Calculations on Cd4Sr2CaBa (space group Pm) with HISS yield an electronic density of states near the Fermi level (within about 0.4 eV) of 0.702 states/eV per atom. With PBEsol, we obtain for a (100) slab of Zn2SnCdTe4 (space group I-4) (13.0 Å thin film) (remark: doubtful: the cells may differ in a second way, such as a distortion that only some of them made, so their differences needn't come from the stated change) an E_surf of 0.4 J m⁻². With r2SCAN, we obtain for a Pb(Sn) center in Sn2Si3C2Ge3 (space group C2) (1/6 substitution) an energy of substitution of 0.7 eV. Calculations on Mo13Nb3 (space group Pm-3m) with PBEsol yield a calculated band-gap energy of 0.0 eV. Calculations on Cl substituting for Te in Ga2S2Te (space group I41md) (1 in 6) with HSE06 yield a calculated largest energy gap near the Fermi level of 1.809 eV and a calculated E_LUMO − E_HOMO of 0.000 eV. With r2SCAN, we obtain for a (100) slab of AgCeAs2 (space group P4/nmm) (4.0 Å thin film) a net spin moment of 0.2 Bohr magnetons per atom. Calculations on the (111) surface of YbSn3 (space group Pm-3m) (5.3 Å film) with BEEF-vdW (remark: doubtful) yield an electronic density of states near the Fermi level (within about 0.2 eV) of 0.614 states/eV per atom. With r2SCAN+D3(BJ), we obtain for a neutral N vacancy (site 1 of 2) in Ga5N2PAs2 (space group Cm) (30-atom cell, from the pure elements) a formation energy of 1.3 eV. Calculations on a (100) slab of SnPb4SSe4 (space group I4/m) (9.5 Å thin film) with PET-OMat-S (machine-learned potential) yield an E_surf of 0.2 J m⁻². Calculations on Cl substituting for S (site 1 of 2) in Y4CS3 (space group I4/mmm) (1 in 12) with HISS yield an electronic density of states near the Fermi level (within about 0.4 eV) of 0.261 states/eV per atom. With SevenNet-0 (machine-learned potential), we obtain for Li2SnS3 (space group Cc) an E_form of -0.9 eV/atom. With HSEsol, we obtain for a (110) slab of InCuPtMg (space group F-43m) (11.2 Å thin film) a calculated band-gap energy of 0.0 eV. With PET-OMat-S (machine-learned potential), we obtain for Al4Co6WTi (space group Pmmm) a Debye characteristic temperature from elastic data of 451.3 K. Calculations on a (111)-oriented film of ZrRb2Br6 (~12 Å thick, indexed on the ordered crystal's axes) with HISS yield an ionization potential (IP) of 7.5 eV. With r2SCAN, we obtain for Al3Rh2 (space group P-3m1) a V/N of 15 A^3/atom. With TASK, we obtain for a neutral V(Br) center in Sr2TeBr2 (space group P-3m1) (30 atoms/cell) a total magnetization of the cell of 1.013 μB and a max. atomic spin moment m_s of 0.042 μB. Calculations on a Na(Zr) center (18-fold site) in Ru12Zr2Si7 (space group P-6) (1/4 substitution) with r2SCAN yield an energy of substitution of 3.2 eV. Calculations on a neutral Ni(Cr) center in Ni3Cr (space group P63/mmc) (24 atoms/cell) with HSE06 yield an electronic density of states near the Fermi level (within about 0.4 eV) of 0.400 states/eV per atom, a degree of spin polarisation around E_F of -24.59 %, a total magnetization of the cell of 8.603 μB and a max. atomic spin moment m_s of 3.601 μB. Calculations on ordered Nb0.6Ta0.4N (space group Cm) with PBEsol yield a calculated band-gap energy of 0.0 eV. With r2SCAN, we obtain for a (11-20) slab of Na6AsBi (space group P-6m2) (13.1 Å thin film) an electron affinity χ of 3.3 eV. With SCAN+rVV10, we obtain for the (10-11) surface of Li2CaAg2As2 (space group R-3m) (7.5 Å film) a calculated band-gap energy of 0.4 eV. Calculations on a neutral Sr vacancy in SrPd2InSi (space group P4/nmm) (30-atom cell) with PBEsol yield an electronic density of states near the Fermi level (within about 0.4 eV) of 0.515 states/eV per atom. Calculations on Ba4As (space group Pm-3m) with r2SCAN yield an electronic density of states near the Fermi level (within about 0.4 eV) of 1.030 states/eV per atom. With HLE16, we obtain for a (11-20) slab of CsIF6 (space group R-3) (12.2 Å thin film) an electron affinity χ of 5.9 eV. With optB88-vdW, we obtain for a (100) slab of AgFeKF6 (space group C2) (8.8 Å thin film) a max. atomic spin moment m_s of 4.013 μB. Calculations on CuSc5Se2S6 (space group R3m) with HSE06 yield a calculated density of 3.448 g/cm^3, a mean distance to the closest neighbouring atom of 2.469 Å, an a of 7.582 Å, a lattice constant c of 18.53 Å, a mean interatomic distance between sulfur and its 4 nearest neighbouring atoms of 2.547 Å and a mean interatomic distance between selenium and its 4 nearest neighbouring atoms of 2.649 Å. With PBEsol, we obtain for a neutral Zr(Ru) center in SnRu2Zr (space group P4/mmm) (supercell size: 32 atoms, reference: pure elements) a formation energy of 1.8 eV. With PET-MAD-S 1.6 (machine-learned potential), we obtain for a (100) slab of AgAuBaGe2 (space group I-4m2) (4.6 Å thin film) an E_surf of 0.8 J m⁻². With HLE16, we obtain for a sheet of MoO2Cl2 an ionization potential (IP) of 10.0 eV. Calculations on a neutral V(Co) center in CoHfGe (space group P4/nmm) (24 atoms/cell) with LDA yield an electronic density of states near the Fermi level (within about 0.4 eV) of 0.727 states/eV per atom. Calculations on P substituting for O (4-fold site) in Sr2SnO4 (space group Cmce) (1 in 16) with r2SCAN yield a total magnetization of the cell of 1 μB and a max. atomic spin moment m_s of 0.397 μB. With r2SCAN, we obtain for Zn2SiGeAs4 (space group Ama2) a calculated density of 4.983 g/cm^3, a mean distance to the closest neighbouring atom of 2.377 Å, an a of 7.983 Å, a b of 7.965 Å, a lattice constant c of 11.14 Å and a mean interatomic distance between germanium and its 4 nearest neighbouring atoms of 2.489 Å.